Simulation summary

optPBE-vdW predicts that the (10-10) face of FeIrGa intermetallic (P-62m) (16.4 Å thick) has a work function of 5.02 eV.
LDA predicts that the (10-10) surface of NiCuSb2 (P-3m1) (3.5 Å film) has a density of states within about 0.2 eV of the Fermi level of 0.507 states/eV per atom.
v2-sregTM gives substitutional Pb on the Al site (Pb_Al) in magnesium vanadium aluminum carbide MgV4AlC2 (P-6m2) (1 out of 4) a density of states within about 0.4 eV of the Fermi level of 0.655 states/eV per atom.
TM predicts that the (010) face of indium aluminum selenide InAlSe2 (P-1) (5.0 Å thick) has an ionization potential of 5.23 eV.
GGA-PBEsol predicts that a neutral missing Ga atom (V_Ga) in Ti3Ga intermetallic (Pm-3n) (32-atom host supercell) has a density of states within about 0.4 eV of the Fermi level of 1.319 states/eV per atom.
r²SCAN predicts that the mercury magnesium cadmium telluride Hg2MgCd5Te8 (Pm) has a mean electron effective mass of 0.06 electron masses.
TM predicts that Mg2Pb4Se5I (P2/m) (near configuration) (remark: doubtful: it includes the strain energy of another functional's geometry) has an interaction energy of the pair (negative for attraction) of -0.173 eV.
r2SCAN+D3(BJ) gives substitutional In on the Al site (In_Al) in sodium aluminum fluoride Na3AlF6 (P21/c) (1 out of 4) a calculated widest gap near the Fermi level of 7.069 eV and a calculated gap between filled and empty levels of 7.069 eV.
r²SCAN gives the (100) surface of WAl (P4/nmm) (13.0 Å film) a density of states within about 0.2 eV of the Fermi level of 0.503 states/eV per atom.
GGA-PBEsol predicts that a (11-20) slab of CoCuSn4 intermetallic (around 9 Å thick, {110} surface in the parent cubic setting) (remark: doubtful) has a density of states within about 0.2 eV of the Fermi level of 0.416 states/eV per atom.
HSE12s gives the (110) surface of AgCuSn (F-43m) (6.4 Å film) (remark: doubtful) a work function of 4.33 eV.
LDA gives a neutral missing Ni atom (V_Ni) in MgScPdNi intermetallic (F-43m) (32-atom host supercell) a density of states within about 0.4 eV of the Fermi level of 0.631 states/eV per atom.
TM gives substitutional Co on the Ni site (Co_Ni) (next to 9 Ni and 3 Sn) in Ni5Sn intermetallic (R32) (1 out of 20) a spin polarisation near the Fermi level of -28.13 %, a net spin moment of the cell of 5.196 μB and a largest spin moment on one atom of 1.425 μB.
HSE predicts that substitutional Bi on the Te site (Bi_Te) (next to 3 Cd and 1 Mg) in Mg2Cd2STe3 (P1) (1 out of 12) (remark: doubtful: it includes the strain energy of another functional's geometry) has a substitution energy of 2.37 eV.
GGA-PBEsol gives the (101) surface of Ti5Ru4Pd (P4/mmm) (9.0 Å film) a density of states within about 0.2 eV of the Fermi level of 0.849 states/eV per atom.
PET-MAD-S 1.6 (machine-learned potential) gives Ti4AlSiN2 (P-6m2) (remark: without LO-TO splitting) a highest zone-center phonon frequency of 579 cm⁻¹.